When a complex of P at the C position and N at the C position in 4H-silicon carbide (4H polytype, charge 0, on the C site with 4 Si at 1.89 Å and the C site with 4 Si at 1.88 to 1.90 Å, atom: N with 4 Si at 1.82 to 1.97 Å, part of the defect) is calculated with r²SCAN ΔSCF (remark: such values missed their lab check), the N 1s core-level binding energy shift relative to substitutional N on the C site in charge state +1 is -1.37 eV, the initial-state contribution to the N 1s core-level shift relative to substitutional N on the C site in charge state +1 is -1.14 eV and the final-state contribution to the N 1s core-level shift relative to N on the C site in charge state +1 is -0.23 eV. When interstitial Al in rutile MgF2 [P42/mnm] is calculated with r²SCAN with HSE06 band edges (remark: a lower state may be missing; an unsure finite-size correction; such peaks were too low in GaN), the peak photon energy emitted if hole capture by the +1 charge state is radiative is 4.20 eV.